We ran scalar-relativistic r2SCAN on the Zn–Rh pair (neutral atoms, isolated) (lowest-energy electronic solution found) and found that its energy of the next electron configuration found above the lowest at 2.2 Å separation is 0.38 eV.
We ran scalar-relativistic r2SCAN on an isolated pair of neutral Mn and Tc atoms (lowest electronic state found) and found that its energy of the next electron configuration found above the lowest at 0.5 Å separation is 0.28 eV, its energy of the next electron configuration found above the lowest at 0.6 Å separation is 0.29 eV, its energy of the next electron configuration found above the lowest at 0.7 Å separation is 0.18 eV, its energy of the next electron configuration found above the lowest at 0.8 Å separation is 0.46 eV, its energy of the next electron configuration found above the lowest at 0.9 Å separation is 0.20 eV and its energy of the next electron configuration found above the lowest at 1.2 Å separation is 0.28 eV.